First-principles data

We ran LDA+SOC on GeSi5 in Imm2 (+2% uniaxial deformation along [001]) and found that its calculated minimum direct band gap is 0.985 eV.

We ran DFT (r2SCAN) on Al3Mo4Ti in I4/mmm (constrained to the TiCu4Al3 lattice) and found that its lowest zone-center optical phonon frequency (negative if imaginary) is -67.31 cm-1.

We ran optB88-vdW+U+SOC on Y2SbSe in R-3m and found that its calculated bandgap is 0.00 eV.

When ordered Cs0.4Li0.6At in C2/m (under biaxial strain of +3.6% in the (100) plane, other dimensions fixed) is calculated with optB88-vdW, the E_strained − E_unstrained is 8.448 meV per atom and the ⟨σ∥⟩ (tension positive) is 0.802 GPa.

We ran mBJ on normal spinel magnesium aluminum oxide (under biaxial strain of -3% in the (110) plane, other dimensions fixed) and found that its calculated minimum direct band gap is 7.979 eV.

When L12 Pt3Ti is calculated with LAK, the calculated bandgap is 0.00 eV.

We ran hybrid DFT (HSE06) on SnHgCuAgTe4 in I-4 and found that its me* is 0.04 m₀.

We ran GW (G0W0@HSE06) on Al2InAs2Sb in P3m1 and found that its calculated bandgap is 1.43 eV.

When ordered In0.25Ga0.75Te0.75S0.25 in P3m1 ((0001) in-plane biaxial strain of -2%) is calculated with r2SCAN+D3(BJ), the E_strained − E_unstrained is 7.486 meV per atom and the ⟨σ∥⟩ (tension positive) is -2.106 GPa.

When IrBaGe2 in R-3m is calculated with DFT (PBEsol), the enthalpy of formation is -0.56 eV/atom.

We ran AM05 on CoZn2MnSe4 in P-42m (+1.5% uniaxial deformation along [001]) and found that its density of states N(E) averaged over approximately EF ± 0.2 eV is 0.752 states/eV per atom, its spin polarization around the Fermi energy is -11.27 % and its maximum atom-resolved spin moment is 3.982 μ_B.

We ran PET-OMAD-S (machine-learned potential) on K2ZnSiS4 in I-4 and found that its enthalpy of formation is -1.03 eV/atom.